DFT (LDA) predicts that a (010)-oriented surface of orthorhombic V₅Cu (Cmmm, No. 65) (18.0 Å film) (remark: doubtful: it includes the strain energy of another functional's geometry) has a surface energy of 3.30 J/m2.

hybrid DFT (HSE06) gives a (110)-oriented surface of chalcopyrite BeGeAs₂ (7.6 Å film) a surface energy of 0.91 J/m2.

DFT (LDA) gives the (0001) surface of CsNa2Bi (P-3m1) (11.4 Å film) (remark: doubtful: it includes the strain energy of another functional's geometry) a surface energy of 0.09 J/m2.

DFT-PBEsol predicts that the (110) surface of Ag5Cu (P4/mmm) (4.0 Å film) has a surface energy of 1.20 J/m2.